Computed values

At the r2SCAN+rVV10//rev-vdW-DF2 level, SiCl3OCH(CH2N(CH3)2)(CH3) adsorbed on Ni/Si-terminated NiSi(010) (axes b < a < c) (remark: the same calculation in rev-vdW-DF2 missed its lab check on binding energies; the surface itself rearranges) shows a free energy of adsorption with harmonic vibrational contributions at 200 °C and 10 Pa of -0.15 eV, a free energy of adsorption with harmonic vibrational contributions at 300 °C and 10 Pa of 0.15 eV and a free energy of adsorption with harmonic vibrational contributions at 400 °C and 10 Pa of 0.44 eV.
According to DD-PBE0 on HSE06 geometries, a Ga–vacancy defect pair (Ga_Al–V_O) in alpha-alumina (charge -1, spin 1/2, about C1 symmetry, nucleus: O with 4 Al at 1.85 to 2.01 Å, 2.95 Å from the atom with the most spin) has an isotropic hyperfine interaction with the oxygen-17 nucleus of -38.6 MHz, an anisotropic ¹⁷O hyperfine coupling constant b (A∥ = a + 2b) of -4.01 MHz, a ¹⁷O quadrupole coupling constant of 2.44 MHz and a Voronoi atomic spin population ρ of 0.033 electrons.
According to HSE06 ΔSCF on r2SCAN+rVV10 geometries, a C atom (in C3H7O; bonded to 3 H and C; C-C 1.51 Å) of reacted iPrOH (split into C3H7O (on Si) and H (on N)) on bare (0001) β-Si3N4 (surface coverage 0.67 nm⁻²) (remark: its lab check passed, but had no case like this; the surface is metastable, as it has a lower form; other products may be lower) has an E_B(C 1s) (adsorbate-free surface E_vac = 0, calibrated to one experimental line) of 289.45 eV.
At the r2SCAN level, an O atom (bonded to 2 In and 2 Zn; 3.04 Å from the defect) at an O vacancy (charge 0; the missing O was bonded to 4 Zn; nearest metals Zn at 1.6 Å, Zn at 1.8 Å, Zn at 1.8 Å, Zn at 2.2 Å and Zn at 2.7 Å) in indium zinc oxide (amorphous, 1 In per 5 Zn) (remark: such values missed their lab check; a learned potential made the glass; it may ionize in a larger cell) shows a ¹⁷O NMR quadrupolar coupling parameter C_Q of 2.44 MHz and an EFG tensor asymmetry of 0.43.
According to PBEsol on r2SCAN geometries, a Sn substitutional on C (Sn_C) in trigonal tantalum hemicarbide (Ta2C) (space group #164) (chemical-potential range limited by precipitation of the pure elements or by vacancies forming spontaneously, without other compounds as competing phases) (remark: not checked against measurements) has a defect formation energy of dissolved Sn, Ta-rich chemical potentials, bulk Sn reference of 7.16 eV and a defect formation energy of dissolved Sn, C-rich chemical potentials, bulk Sn reference of 9.16 eV.
According to harmonic transition-state theory on RPBE//rev-vdW-DF2, dissociation of adsorbed SiCl4 into SiCl3* and Cl* on Si-terminated WSi2(112) (tetragonal phase) bearing 9.6 CO per nm² (simulation cell of 1.24 nm² in the surface plane) (remark: the surface itself rearranges; the layer rearranges into a lower form than its reference; the layer has a lower arrangement that the search missed; the barrier may be too high, as the path starts above the reactants' lowest state; counts from the reactant's rearranged layer; the top may be too high, as its layer is in a higher form than the reactant's; the search may have missed a lower arrangement of the layer; may include a further rebuilding of the surface; the layer is metastable; the barrier may be too low, as DFT didn't follow the whole path; may be too fast, as any rise to the separated fragments isn't counted; the reactant is unbound in this method, so this means little) has a lg(k_fwd/s⁻¹) at 200 °C of -5.3, a lg(k_fwd/s⁻¹) at 300 °C of -2.1 and a lg(k_fwd/s⁻¹) at 400 °C of 0.2.
At the DD-PBE0 level, interstitial O in non-crystalline In-Zn oxide of metal ratio In:Zn = 2:1 (mean over sites, E_F = E_CBM, vs. ½O2) (remark: a learned potential made the glass; not checked against measurements, and a related check on crystals missed) shows a ΔE_f (charge -2) of -1.03 eV.
At the RPBE on r2SCAN geometries level, K diffusing by the vacancy mechanism in cubic rhodium aluminide (RhAl) (space group #221) (occupying the Rh lattice site, associated with a missing Rh atom) (remark: not checked against measurements; an upper bound; activation energies built on it missed their lab check) shows a barrier to long-range 3D migration of 2.93 eV and a highest saddle-point energy for solute jumps, relative to the most stable solute–vacancy pair of 0.52 eV.
According to transition-state theory on HSE06//r2SCAN+rVV10 with r2SCAN+rVV10's prefactor, a single Ag adatom on monolayer WS2 (remark: the same calculation in r2SCAN+rVV10 missed its lab check on barriers; only a scale, as the barrier is under 3 kT) has a site-to-site jump frequency per path along the easiest direction at 25 °C of 1.8e+11 s⁻¹, a site-to-site jump frequency per path along the easiest direction at 100 °C of 2.4e+11 s⁻¹, a site-to-site jump frequency per path along the easiest direction at 250 °C of 3.4e+11 s⁻¹ and a site-to-site jump frequency per path along the easiest direction at 400 °C of 4.2e+11 s⁻¹.
According to r2SCAN with HSE06 band edges, interstitial Cr in MgZn7Se8 (space group F-43m) (an ordered alloy, in the growth that favours it most, with chemical potentials relative to the elements of 0 eV for Cr) (remark: a lower state may be missing; an unsure finite-size correction; not checked against measurements) has a formation energy E_f of the defect with charge +4 for a Fermi level at the top of the valence band of 0.32 eV and a formation energy E_f of the defect with charge +3 for a Fermi level at the top of the valence band of -0.40 eV.
At the level of a mean-field microkinetic model on RPBE//rev-vdW-DF2 (worse than guessing on published processes), IrSi deposition on the Si-terminated (011) face of IrSi (indexed with b < a < c) by thermal ALD with successive exposures to Ir(CH2CHCH2)3, SiHCl3 and H2 (doses: 10 Pa for 2 s then 100 Pa for 10 s then 100 Pa for 10 s, with 5 s purges) (remark: this model missed its lab check; growth from the precursor alone may be false; the model has no sink for the precursor's carbon, so any that stays limits growth; no growth of IrSi; that may be false, as this functional puts deposition too far uphill) shows a net Ir growth per cycle at 300 °C of 0.00 atoms/nm² and a net Si growth per cycle at 300 °C of 0.0090 atoms/nm².
At the optB88-vdW//rev-vdW-DF2 level, the reaction MoHCp(CO)3* + H* → MoH(CO)3* + CpH* on Mo(110) precovered with 11.4 H per nm² (simulation cell of 1.75 nm² in the surface plane) (remark: the same calculation in rev-vdW-DF2 missed its lab check on clean surfaces' barriers; the barrier may be far too high, as the path may not begin at the reactant's lowest pose; the path's real top is probably higher; only an estimate, as no saddle converged; the clean surface's cell may differ in width; the clean surface's value is doubtful) shows an E_TS(covered) − E_TS(clean), both relative to the gas phase of 1.44 eV.